DFT results

Formula  Case  Functional  Remark  Result
H/Ge(111)  neutral N atom on Ge's site, 1.25 nm² cell  rev-vdW-DF2//r²SCAN+rVV10  r2SCAN+rVV10 missed its lab check  ΔE_seg from layer 8 to the top layer (negative values favour segregation) -1.27 eV; energy change on moving the substituent from the eighth atomic layer to the second (negative if favourable) -0.50 eV; segregation energy from layer 8 to layer 3, negative if favorable -0.26 eV; segregation energy from layer 8 to layer 4, negative if favorable -0.03 eV; segregation energy from the eighth atomic layer to the top atomic layer, with that site's H gone to the gas as ½ H2 (negative if favourable) -0.77 eV
clean GaAs(001)-c(4×4)β, strained by +3.0% in its plane  neutral Sb atom on As's site, 1.35 nm² cell  r²SCAN+rVV10  this method missed its lab check  ΔE_seg from layer 8 to the top layer (negative values favour segregation) -0.72 eV; segregation energy from the eighth atomic layer to the second atomic layer (a fourfold site next to two anions) (negative if favourable) -0.34 eV; segregation energy from the eighth atomic layer to the second atomic layer (a threefold site next to one anion) (negative if favourable) -0.43 eV; segregation energy from layer 8 to layer 4, negative if favorable -0.20 eV; segregation energy from the eighth atomic layer to the sixth atomic layer (negative if favourable) 0.03 eV